Computed values

bare NiSi (010) substrate (Pnma axes, b < a, c), Si atom (in I2Si; bonded to 2 I, and to 2 Si of the surface) of reacted SiI4 (split into I2Si (on Ni and Si) and 2 × I (on Ni and Si)), coverage 0.89 per nm²
functional: RPBE ΔSCF on r²SCAN+rVV10 geometries
remark: its lab check passed, but had no case like this; the thin slab distorts; the surface is metastable, as it has a lower form; other products may be lower
core-level Si 2p3/2 binding energy (from the Fermi level, calibrated to one measured line): 100.14 eV
core-level Si 2p3/2 binding-energy shift (relative to the substrate's own line): 0.47 eV

dried amorphous SiO$_{2}$ surface with strained, exposed Si and a free OH density of 1.4 nm⁻², surface Si atom (bonded to 4 O, and to O of the adsorbate; 1.5 Å below the adsorbate-free surface's top heavy atom) beside intact adsorbed acetylacetone (enol), coverage 0.69 per nm²
functional: PBEsol ΔSCF on r²SCAN+rVV10 geometries
remark: its lab check passed, but had no case like this; one small patch, and a learned potential made the glass; the surface is metastable, as it has a lower form; at best metastable, as a reacted form is lower
core-level Si 2p3/2 binding energy (from the vacuum level of the adsorbate-free surface, calibrated to one measured line): 109.07 eV
core-level Si 2p3/2 binding-energy shift (relative to the substrate's own line): 0.50 eV

bare Si(100), with buckled dimers (p(2×2)), surface Si atom (bonded to 3 Si, and to C of the adsorbate; 0.5 Å below the adsorbate-free surface's top heavy atom) beside reacted CF3COOH (split into C2F3O2 (on Si) and H (on Si)), coverage 0.85 per nm²
functional: HSE06 ΔSCF on r²SCAN+rVV10 geometries
remark: other products may be lower
core-level Si 2p3/2 binding energy (from the vacuum level of the adsorbate-free surface, calibrated to one measured line): 104.24 eV
core-level Si 2p3/2 binding-energy shift (relative to the substrate's own line): -0.05 eV

adsorbate-free CoSi$_{2}$(111) cut to expose an intact Si-Co-Si sandwich layer, surface Si atom (bonded to 3 Co and 3 Si, and to Cl of the adsorbate; level with the adsorbate-free surface's top heavy atom) beside reacted SiH3Cl (split into SiH3 (on Co and Si) and Cl (on Co and Si)), coverage 0.91 per nm²
functional: PBEsol ΔSCF on r²SCAN+rVV10 geometries
remark: its lab check passed, but had no case like this; other products may be lower
core-level Si 2p3/2 binding energy (from the Fermi level, calibrated to one measured line): 99.79 eV
core-level Si 2p3/2 binding-energy shift (relative to the substrate's own line): 0.21 eV

bare β-Si3N4(0001), surface Si atom (bonded to 3 N, and to O of the adsorbate; 1.7 Å below the adsorbate-free surface's top heavy atom; one of 2 alike) beside reacted O3 (split into O (on Si) and O2 (on N and Si)), coverage 0.67 per nm²
functional: HSE06 ΔSCF on r²SCAN+rVV10 geometries
remark: its lab check passed, but had no case like this; the surface is metastable, as it has a lower form; other products may be lower
core-level Si 2p3/2 binding energy (from the vacuum level of the adsorbate-free surface, calibrated to one measured line): 107.27 eV
core-level Si 2p3/2 binding-energy shift (relative to the substrate's own line): 0.46 eV

Si$_{0.5}$Ge$_{0.5}$(100)(2×1) surface with one hydrogen atom bonded to each end of every dimer, Si atom (in SiH2; bonded to 2 H, and to Si and Ge of the surface) of reacted SiH2 (inserted into a surface Ge-Si bond), coverage 0.82 per nm²
functional: PBEsol ΔSCF on r²SCAN+rVV10 geometries
remark: its lab check passed, but had no case like this; one random arrangement of the alloy; other products may be lower
core-level Si 2p3/2 binding energy (from the vacuum level of the adsorbate-free surface, calibrated to one measured line): 104.49 eV
core-level Si 2p3/2 binding-energy shift (relative to the substrate's own line): 0.41 eV